ordered K2.5Li0.5Sb (space group R-3m, No. 166), magnesium incorporated on the lithium sublattice (Mg(Li)), 1 in 4 / r2SCAN+rVV10 (remark: doubtful) / energy of substitution: 1.14 eV
Ti5Ge3 (space group P63/mcm, No. 193), niobium incorporated on the titanium sublattice (Nb(Ti)) (8-fold site), 1 in 20 / r2SCAN+SOC (remark: doubtful: it includes the strain energy of another functional's geometry) / energy of substitution: 0.34 eV
CaWO4 (space group C2/c), Ba substituting for Ca, 1 in 4 / DFT-r2SCAN / energy of substitution: 0.66 eV
Zn3S2Se (space group P63mc, No. 186), phosphorus incorporated on the sulfur sublattice (P(S)) (site 1 of 2), 1 in 16 / DFT-HSE06 (remark: doubtful: it includes the strain energy of another functional's geometry) / energy of substitution: 2.82 eV
B1 ScSe, tantalum incorporated on the scandium sublattice (Ta(Sc)), 1 in 16 / DFT (LDA) (remark: doubtful: it includes the strain energy of another functional's geometry) / energy of substitution: 3.55 eV
HfZrSnSe6, bismuth incorporated on the zirconium sublattice (Bi(Zr)) in a sheet, 1 in 4 / PET-MAD-S 1.6 (machine-learned potential) / energy of substitution: 4.28 eV
Bi3Se4 (space group R-3m, No. 166), germanium incorporated on the bismuth sublattice (Ge(Bi)) (site 2 of 2), 1 in 12 / r2SCAN+D3(BJ) (remark: doubtful) / energy of substitution: -0.01 eV
ordered Sr0.5Ca0.5SnO3 (space group Pmn21, No. 31), antimony incorporated on the calcium sublattice (Sb(Ca)), 1 in 4 / DFT-PBEsol / energy of substitution: 5.79 eV
WRuNi2 (space group I-4m2, No. 119), iron incorporated on the ruthenium sublattice (Fe(Ru)), 1 in 8 / r2SCAN+rVV10 (remark: doubtful: it includes the strain energy of another functional's geometry) / energy of substitution: 0.44 eV
Ti2NbMoSe8 (space group P1, No. 1), sulfur incorporated on the selenium sublattice (S(Se)) (site 1 of 4), 1 in 32 / HSE06+D3(BJ) (remark: doubtful: it includes the strain energy of another functional's geometry) / energy of substitution: -0.47 eV
double perovskite Sr2AlTaO6 (space group Fm-3m, No. 225), platinum incorporated on the aluminum sublattice (Pt(Al)), 1 in 4 / DFT-PBEsol / energy of substitution: 8.43 eV
GdSeO3Cl (space group Pnma, No. 62), phosphorus incorporated on the oxygen sublattice (P(O)) (2-fold site), 1 in 12 / DFT-HSE06 / energy of substitution: 4.92 eV